First-principles data

Task: estimate the rev-vdW-DF2 result for *AlH(CH3)2 → *AlH(CH3) + *CH3 on the Al-terminated (100) facet of NiAl (remark: the saddle has no imaginary mode on a rigid slab).
Answer: Al–C distance in the transition state, breaking bond 2.36 Å, q_ads(TS), net Bader charge -0.99 e and E_ZPE(TS) − E_ZPE(IS) -0.01 eV